Simulation summary

We ran DFT (PBEsol) on sulfur incorporated on the phosphorus sublattice (SP) (site 2 of 4) in monoclinic ordered In0.25Ga0.75P0.75As0.25 (Cm) (1 in 12) (remark: doubtful: it relaxed to a cell whose proportions differ from the given one's by over 8%) and found that its substitution energy is 0.37 eV.
When the (1 1 0) surface of tetragonal SnPtSc2 (P4/mmm) (6.9 Å film) is calculated with optPBE-vdW (remark: doubtful: it includes the strain energy of another functional's geometry), the surface energy is 0.97 J/m².